compound & symmetry & system & functional & remark & result \\
\hline
tetragonal Sc2Rh5P2 & P4/mmm, #123 & neutral P vacancy defect (Vac_{P}), relative to the pure elements, supercell of 36 atoms & PBEsol & - & formation energy E_f 3.56 eV \\
rhombohedral Nb2CSb & R-3m, #166 & - & r2SCAN & - & unit-cell edge length a 3.328 Å; cell length c 20.19 Å \\
orthorhombic V3Al & Cmmm, #65 & (010) surface, t_film = 8.5 Å & PBEsol & - & DOS within ~0.2 eV of EF 0.935 states/eV per atom \\
Zn2SnGeAs4 & I-4 & (100) surface, 14.4 Å film & HSEsol & - & calculated electronic band gap 0.85 eV \\
RhPdNi2Ge2 & P4mm & - & r2SCAN+rVV10 & - & DOS within ~0.4 eV of EF 0.417 states/eV per atom \\
tetragonal Ag25Ge2 & I4/mmm, #139 & mid pair & GFN1-xTB (tight binding) & doubtful: the run may have ended in a false, metastable or unconverged electronic or spin state & pair binding energy (negative = bound) -4.883 eV \\
Nb2CSe2 & P-3m1 & neutral Nb interstitial, 35-atom cell, from the pure elements & r2SCAN+SOC & doubtful: it includes the strain energy of another functional's geometry & formation energy E_f 1.30 eV \\
CoPdNi10 & Imm2 & neutral Co-on-Ni antisite (site 4 of 7), 36-atom cell, from the pure elements & MACE-MPA-0 (machine-learned potential) & - & formation energy E_f -0.06 eV \\
hexagonal EuCdSn & P63mc, #186 & (10-10) surface, t_film = 12.7 Å & HISS & - & net spin moment 2.45 Bohr magnetons per atom \\
tetragonal ZnSnBi2 & I-42d, #122 & Pb atom occupying a Sn lattice site (Pb_{Sn}), 1-in-8 replacement & r2SCAN & - & unit-cell edge length a 6.518 Å; cell length c 13.14 Å; mean dopant–neighbour distance over the 4 closest atoms 3.002 Å; lattice volume change on a per-atom basis 0.502 % \\
trigonal RaSb2O6 & P-31m, #162 & - & r2SCAN & doubtful & mh* (harmonic average over directions) 1.930 m_e \\
cubic PtGaGe & F-43m, #216 & - & HSE12s+SOC & - & calculated electronic band gap 0.00 eV \\